Calculated properties

LAK gives CrNa₃O₄ in I4̄2m a magnetic moment of 0.12 μB/atom.

r²SCAN predicts that TiCo4Cu in F-43m (remark: doubtful) has a magnetic moment of 0.93 μB/atom.

OFR2 predicts that Bi₂FeO₆Ru in P4/mmm (at 10 GPa) has a magnetic moment of 0.55 μB/atom.

AM05 gives AgCo₂Cu₃ in P4/mmm a magnetic moment of 0.56 μB/atom.

MN15-L predicts that α-oxygen (O) has a magnetic moment of 1.00 μB/atom.

PBEsol predicts that FeI₃Rb in P6₃/mmc (spins up-down-up-down) has a magnetic moment of 0.00 μB/atom.

r²SCAN predicts that MnHgF2 in C2/m (+2% biaxial strain in the (001) plane) has a magnetic moment of 0.00 μB/atom.

vdW-DF-cx predicts that Mn₂Pd₅Sb in I4/mmm (remark: not the ground state) has a magnetic moment of 1.06 μB/atom.

optB88-vdW predicts that F₆InTi in R3̄m has a magnetic moment of 0.00 μB/atom.

PBEsol+SOC predicts that ScFeC2 in Amm2 has a magnetic moment of 0.21 μB/atom.

PBEsol gives AlCo₂Cu₅ in R3̄m (+1.5% uniaxial strain along [0001], other dimensions held) a magnetic moment of 0.39 μB/atom.

PBEsol+SOC predicts that BaCoC2O6 in R-3m has a magnetic moment of 0.30 μB/atom.

r²SCAN predicts that Fe₂Te₃Tl in Cmcm has a magnetic moment of 0.96 μB/atom.

r²SCAN gives BaCr₃O₄ in Cmmm (remark: not the ground state) a magnetic moment of 1.49 μB/atom.

HSE06 gives B2 MnPd in Pm3̄m (-2.4% biaxial strain in the (001) plane) (remark: not the ground state) a magnetic moment of 2.39 μB/atom.

r²SCAN predicts that KCrOsO6 in P312 (remark: doubtful: two programs disagree under PBEsol) has a magnetic moment of 0.33 μB/atom.